Calculated properties

TaSe2, sheet by DFT-PBE -> workfunction 4.65 eV
WReS2Se2, sheet by DFT (LDA) (remark: doubtful) -> workfunction 4.43 eV
ordered Hf0.5Ti0.5SeTe, 2D form, at the lattice parameters of HfZrSe2Te2 by DFT-PBEsol (remark: doubtful) -> workfunction 5.02 eV
HfPtS2Te2, 2D form, uniaxial strain of +1.5% parallel to the shortest primitive vector by DFT-PBE -> workfunction 4.59 eV
TiMo2S6, 2D form by RPBE -> workfunction 5.66 eV
TaS2, 2D form by DFT-PBE -> workfunction 5.06 eV
ordered GeS1.25Te0.5Se0.25, 2D form by HSE03 (remark: doubtful: this k-mesh is coarse for a metal) -> workfunction 5.14 eV
HfWSe4, 2D form by DFT-r2SCAN (remark: doubtful) -> workfunction 4.97 eV
VSSe, 2D form by DFT (LDA) (remark: doubtful) -> workfunction 5.91 eV
MoReS4, 2D form, uniaxial strain of +1% parallel to the shortest primitive vector by DFT-PBEsol -> workfunction 4.48 eV
NbWTe4, 2D form, +3% in-plane biaxial strain by DFT-PBE -> workfunction 4.97 eV
ordered WSe0.5Te1.5, 2D form, -0.75% in-plane biaxial strain by DFT-PBEsol (remark: doubtful) -> workfunction 4.41 eV
ordered VCl1.5Br1.5, 2D form, at the lattice parameters of Ti2Cl3Br3 by DFT-PBE (remark: doubtful) -> workfunction 5.75 eV
W2ReMoO8, 2D form by DFT-PBEsol -> workfunction 4.84 eV
AlSb, 2D form by MS2 -> workfunction 4.24 eV
ordered Hf0.5Zr0.5BiBr, 2D form by DFT-HSE06 (remark: doubtful: this k-mesh is coarse for a metal) -> workfunction 4.42 eV